Computed values

Compound & System & Theory & Remark & Axial part (A∥ − A$_{iso}$)/2 of the niobium-93 hyperfine tensor [MHz] \\
\hline
m-HfO$_{2}$ & Nb$_\text{Hf}$-In$_\text{Hf}$ complex, charge -1, spin 1/2, about C1 symmetry, nucleus: Nb with 7 O at 1.94 to 2.27 Å, part of the defect and with the most spin & hybrid DFT (HSE06) & transition-metal guests' couplings missed their lab check; the orbital term is left out, and may be large & 111 \\